reaction RuHF₄* + H* → RuF₄* + H₂* on the Ru(0001) surface | optB88-vdW//rev-vdW-DF2 (remark: the same calculation in rev-vdW-DF2 missed its lab check; the saddle has no imaginary mode on a rigid slab) | reaction barrier referenced to the separately adsorbed reactants 0.97 eV